Calculated properties

amorphous InGaZnO₄, O atom (neighbours Ga at 1.85 Å (which has 4 O), Zn at 2.11 Å (4 O), Zn at 2.14 Å (4 O), In at 2.17 Å (6 O)), defect-free, melt-quenched sample 2, broadened by 1 eV, energy scale aligned to the experimental peak of ZnO | r2SCAN with half a core hole (remark: such values missed their lab check; a learned potential made the glass) | O K-edge XANES onset energy at σ = 0.25 Mb 532.61 eV | O K-edge XAS centroid (528–548 eV) 538.50 eV | O K-edge NEXAFS peak position (1st of 3) 534.9 eV | O K-edge absorption peak energy (2nd of 3 peaks) 536.1 eV | energy of the 3rd of 3 peaks in the O K-edge XAS spectrum 537.8 eV